Simulation summary

At the HSE06 on r²SCAN geometries level, an O atom (bonded to 2 In and 1 Ga; 3.71 Å from the defect) at an O vacancy (charge 0; the missing O was bonded to 1 In, 1 Ga and 2 Zn; nearest metals Ga at 1.5 Å, Zn at 1.7 Å, Zn at 2.1 Å, In at 2.4 Å and Zn at 3.4 Å) in amorphous In-Ga-Zn-O (In:Ga:Zn = 4:2:3) (remark: such values missed their lab check; a learned potential made the glass) shows a ¹⁷O C_Q of -3.93 MHz.
At the HSE06 on r²SCAN geometries level, an O atom (bonded to 3 Ga; 2.73 Å from the defect) at an O vacancy (charge 0; the missing O was bonded to 3 Ga; nearest metals Ga at 1.5 Å, Ga at 1.5 Å, Ga at 3.4 Å, Ga at 3.7 Å and Ga at 3.7 Å) in a-InGaO (In:Ga = 1:5) (remark: such values missed their lab check; a learned potential made the glass; includes a lasting rearrangement of the glass) shows a ¹⁷O C_Q of 6.17 MHz.
At the RPBE level, diffusion of the interstitial H along the Σ3 (112)[1-10] symmetric tilt grain boundary in fluorite CoSi2 (remark: not checked against measurements) shows a migration energy along [1-10] of 0.36 eV, a migration energy along [11-1] of 0.69 eV, an excess migration barrier over bulk for the easiest direction of 0.15 eV and a migration barrier in the easiest direction minus the bulk's, plus the segregation energy of -0.29 eV.
At the level of a mean-field microkinetic model on optB88-vdW//rev-vdW-DF2 (worse than guessing on published processes), thermal ALD of rhodium on Rh(100) with [RhCl(PF3)2]2 as the precursor and CH3OH as the co-reactant (doses: 10 Pa for 2 s then 100 Pa for 10 s, with 5 s purges) (remark: this model missed its lab check) shows an ALD window lower temperature limit, 50–400 °C scan of 100 °C and a maximum deposition temperature within the ALD window, scanned from 50 to 400 °C of 300 °C.
At the rev-vdW-DF2//r²SCAN+rVV10 level, the etch step *GeBr2 + HBr(g) → *GeBr2-Br + H (on 1 O) (HBr splitting its H-Br bond; once the site has reacted with 2 HBr) on bare (110) surface of rutile GeO2 (1.07 nm² cell) (remark: not checked against measurements; other bonds change too; sensitive to the slab's thickness; the product isn't quite the equation's) shows an activation energy of the reverse reaction of 0.26 eV.
At the optB88-vdW//rev-vdW-DF2 level, the reaction Ni(tmeda)Cl* + AlH(CH3)2Cl* → Ni(tmeda)(CH3)Cl* + AlH(CH3)Cl* on Al-terminated NiAl(100) (tmeda: tetramethylethylenediamine) (remark: this method puts whole depositions too far uphill; a bond is so stretched that an adsorbate may be little more than its pieces) shows a reaction energy at infinite separation of the adsorbed species of 0.75 eV.
At the LAK on r²SCAN geometries level, a Ga atom (bonded to 5 O; 3.23 Å from the defect) at interstitial H (charge -1; as a hydroxyl; nearest metals Ga at 2.4 Å, Ga at 2.5 Å, Ga at 2.9 Å, Ga at 3.0 Å and Ga at 3.2 Å) in a-GaZnO (Ga:Zn = 5:1) (remark: such values missed their lab check; a learned potential made the glass; metals trap two of the electrons; includes a lasting rearrangement of the glass) shows a C_Q (e²qQ/h) of ⁷¹Ga of 20.4 MHz.
According to RPBE//rev-vdW-DF2, SiCl4(ad) → SiCl3(ad) + Cl(ad) on Co/Si-terminated CoSi(100) precovered with CO at 3.4 × 10¹⁴ cm⁻² (1.17 nm² cell) (remark: DFT didn't follow the whole path; the reactant is unbound in this method, so this means little) has an activation barrier relative to the adsorbed reactant of 0.70 eV.